Zn replacing B next to a vacant N site in a free-standing h-BN monolayer by r2SCAN+rVV10+SOC (remark: such values missed their lab check) => acceptor ionization energy (-1/0) 4.23 eV, vacuum-aligned ε(0/-1) -1.81 eV
S-for-Ge substitution in suspended single-layer GeS with puckered (phosphorene-like) structure by HSE06 (remark: the same atoms are lower as another defect; a charge is only barely stable; such values missed their lab check) => ε(0/+1) − E_v 0.13 eV, donor ionization energy (0/+1) 2.33 eV, vacuum-aligned ε(+1/0) -5.46 eV
cassiterite (O₂Sn), Co_{Sn} by DD-RSH-CAM (remark: less sure for a partly filled d or f shell; the carriers may be the host's own; a charge may not be stable; the host's gap may be too wide; this method missed its lab check) => ε(+1/+3) − E_v 1.03 eV, E_c − ε(+1/+3) 3.11 eV
CN₄Si₂ in Aea2, Bᵢ by HSE06 (remark: a lower state may be missing; the host's gap may be too narrow; this method missed its lab check) => ε(-2/-1) − E_v 4.16 eV, E_c − ε(-2/-1) 1.65 eV
beta-N₄Si₃, Mgᵢ by DD-RSH-CAM (remark: a lower state may be missing; this method missed its lab check) => ε(+1/+2) − E_v 4.86 eV, E_c − ε(+1/+2) 2.02 eV, ε(0/+1) − E_v 5.30 eV, donor ionization energy (0/+1) 1.59 eV
Ru on Mo's site in free-standing monolayer 2H-MoTe2 by HSE06 (remark: such values missed their lab check) => ε(+1/+2) − E_v -0.22 eV, E_c − ε(+1/+2) 1.79 eV, vacuum-aligned ε(+2/+1) -5.44 eV, ε(0/+1) − E_v 0.50 eV, donor ionization energy (0/+1) 1.07 eV, vacuum-aligned ε(+1/0) -4.71 eV
Pb2ZrTiO6 in R3m, interstitial W by r2SCAN with HSE06 band edges (remark: a lower state may be missing; spin-orbit coupling matters here, and is left out; less sure for a partly filled d or f shell; a charge may not be stable; the host's gap is unsure) => ε(0/+1) − E_v 2.94 eV, donor ionization energy (0/+1) 0.94 eV, acceptor ionization energy (-1/0) 3.19 eV, E_c − ε(-1/0) 0.69 eV
corundum (Al₂O₃), Rhᵢ, total magnetic moment 0 μB for q = -1 and 1 μB for q = -2 by DD-r2SCAN (remark: the same atoms are lower as another defect) => ε(-2/-1) − E_v 8.82 eV, E_c − ε(-2/-1) 1.33 eV
wurtzite AlN in P63mc, C on N's site by DD-RSH-CAM (remark: an unsure finite-size correction; a charge may not be stable; this method missed its lab check) => ε(+4/+5) − E_v 0.76 eV, E_c − ε(+4/+5) 5.64 eV
Si-I, V_{Si}–V_{Si} center, total magnetic moment 0 μB for q = 0 and 1 μB for q = -1 by HISS (remark: may be a broken-symmetry spin state; the spin is unsure; this method missed its lab check) => acceptor ionization energy (-1/0) 1.01 eV, E_c − ε(-1/0) 0.41 eV
indium gallium zinc oxide InGaZnO₄ in P2/m, V_{In}–V_{O} center, ordered cations, In-site coordination 6 O (2.19 Å mean) and O-site coordination 3 In + 1 Zn (2.12 Å mean), magnetic moment 1 μB at charge +2 and 2 μB at charge +1, metastable structure in charge state +2 by HISS (remark: may be a broken-symmetry spin state; one charge is never the lowest (negative U); this method missed its lab check) => ε(+1/+2) − E_v 0.39 eV, E_c − ε(+1/+2) 3.65 eV
C in Fd-3m, O on C's site by G₀W₀@r2SCAN + r2SCAN relaxation energies (remark: a charge may not be stable; an unsure finite-size correction; the host's gap may be too narrow; not converged with the cell's size; not checked against measurements) => ε(-2/-1) − E_v 5.65 eV